A lead-on-zirconium substitution (PbZr) in monoclinic O2Zr [P21/c, monoclinic] (charge +1, spin 1/2, about C1 symmetry, nucleus: Zr with 7 O at 2.08 to 2.23 Å, 2.08 Å from the atom with the most spin) was studied in HSE06 (remark: the isotropic part is numerically unsure by about 3 MHz; the isotropic part lacks core polarization), where its ⁹¹Zr isotropic hyperfine coupling constant equals 12.1 MHz. Within r2SCAN on HSE06 geometries, nitrogen at a substitutional site complexed with sulfur at a substitutional site (NSi–SSi) in c-Si (charge 0, spin 1/2, about C3v symmetry, nucleus: Si with 4 Si at 2.35 to 2.41 Å, 5.92 Å from the atom with the most spin, mean of 6 alike) (remark: the cell is far too small for this state; sensitive to the k-mesh; rough, as it's sensitive to the k-mesh; the isotropic part lacks core polarization) is found to have a ²⁹Si Fermi contact term of -13.5 MHz and an axial component b of the ²⁹Si hyperfine tensor (A∥ = a + 2b) of -0.56 MHz. gaseous La2(C4H14NSi2)6 in the saturated vapor over solid La2(C4H14NSi2)6 (C4H14NSi2 has SMILES C[SiH](C)[N-][SiH](C)C) (molecular solid crystallizing in P-1, primitive cell containing 2 formula units) was studied in r2SCAN-D4//rev-vdW-DF2 (remark: the same calculation in rev-vdW-DF2 missed its lab check on differences between like compounds; melting and decomposition are ignored; this method overstates metal-organics' vapor pressures, on average over tenfold), where its mole fraction at T(P_vap = 1 Torr) equals 6.7e-05. the aqueous oxidation of the Si-Si bond of SiH(SiH3)2-SiH3 (a cluster model of silicon) by H2O2 (6 further explicit waters, etchant at 1 mol/L, an alternative to the lowest path found, one-step oxidation) was studied in PBE0-D3(BJ)/SMD//B3LYP-D4 (remark: this method missed its lab check), where its overall free-energy barrier ΔG‡ (25 °C, largest climb from the reactants or any earlier minimum) equals 111.5 kJ mol⁻¹.